Computed values

alpha-quartz GeO2 [P3121], N on O's site next to N on O's site, charge -1, spin 1/2, about C1 symmetry, nucleus: Ge with 3 O at 1.74 to 1.77 Å and 1 N at 1.81 Å, 1.81 Å from the atom with the most spin by HSE06 hybrid DFT (remark: this charge is never the stable one; the isotropic part lacks core polarization) -> a_iso(⁷³Ge) 22.2 MHz, anisotropic ⁷³Ge hyperfine coupling constant b (A∥ = a + 2b) 0.56 MHz
Ge-I, vanadium in an interstitial position, at the measured lattice, charge +1, spin 2, about Td symmetry, nucleus: Ge with 4 Ge at 2.43 to 2.51 Å and 1 V at 2.57 Å, 2.57 Å from the atom with the most spin, mean of 4 alike by r2SCAN on HSE06 geometries (remark: a mean over unlike nuclei or directions; the isotropic part lacks core polarization) -> a_iso(⁷³Ge) 3.70 MHz, anisotropic ⁷³Ge hyperfine coupling constant b (A∥ = a + 2b) 0.19 MHz
zinc-blende SiGe [F-43m], Sn on Ge's site next to a vacancy of Si, an ordered alloy, charge -1, spin 1/2, about Cs symmetry, nucleus: Ge with 3 Si at 2.40 to 2.46 Å and 1 Sn at 2.94 Å, 3.75 Å from the atom with the most spin by HSE06 hybrid DFT (remark: sensitive to the k-mesh; rough, as it's sensitive to the k-mesh; the isotropic part lacks core polarization) -> a_iso(⁷³Ge) 36.2 MHz, anisotropic ⁷³Ge hyperfine coupling constant b (A∥ = a + 2b) 1.74 MHz